Simulation summary

crystal & space group & case & functional & Sharvin conductance per unit area through the (111) plane [×10¹⁵ S/m²] \\
\hline
Hf5Pd9P7 & Amm2 & r2SCAN-relaxed structure, a < c < b & HSE06 & 0.176 \\